* (100) ScCuSSe surface in C2/m, no. 12, 6.2-Å-thick slab: r2SCAN+D3(BJ) electron affinity 3.94 eV
* lanthanum scandium oxide in R-3, no. 148: MACE-MPA-0 (machine-learned potential) shear modulus (Hill average) 48.63 GPa, Young's modulus (Hill average) 129.3 GPa, elastic constant C11 211.4 GPa, elastic constant C12 111.5 GPa, elastic constant C13 82.30 GPa, elastic constant C33 174.1 GPa
* monoclinic ZrO2 in P21/c, In substituting for Zr, 1 in 16: HSE substitution energy 8.65 eV
* (11-20) Ta₄ZnGaC₂ surface in P-6m2, no. 187, 7.7-Å-thick slab: HSE work function 3.77 eV
* PtS in P42/m, Mo substituting for Pt (site 3 of 3), 1 in 16: PBEsol+SOC (remark: doubtful: the moment doesn't fit the electron count, so bands are partly filled on this k-mesh) net spin moment of the cell 3.875 μB, largest spin moment on one atom 2.550 μB, largest orbital moment on one atom, in size 0.036 μB
* SrCaO2 in P4/mmm, P substituting for O (next to 2 Ca and 4 Sr), 1 in 16: optB88-vdW net spin moment of the cell 0.998 μB, largest spin moment on one atom 0.318 μB
* Zr₃Pt₅ in P4/mmm, no. 123, Y at the Zr position (Y_Zr) (14-fold site), 1 in every 12 substituted: HSE (remark: doubtful) substitution energy 0.24 eV
* (11-20) Ti₂InN surface in R-3m, no. 166, 9.2-Å-thick slab: r2SCAN+SOC surface energy 1.76 J/m²